compound  symmetry  case  theory  result
Y3Ag8  -  (001) slab, ~11 Å slab cut parallel to {210} of the cubic parent structure, with Li occupying the outermost Ag sites  DFT (PBEsol)  work function 3.20 eV
Ca6Sn2O  Fm-3m  neutral Sn vacancy, 36-atom cell  DFT (r2SCAN)  average outward relaxation of the first-neighbor shell around the defect 0.056 angstrom; maximum change in position of a host atom 0.056 angstrom
ScSb  P63/mmc  neutral Sc-on-Sb antisite (site 2 of 2), 32-atom cell, Sb-rich  DFT (r2SCAN)  energy of formation 6.91 eV
Bi3Sb3S2Te7  P1, No. 1  -  r2SCAN+D3(BJ)  m_h* (harmonic average over directions) 0.213 mₑ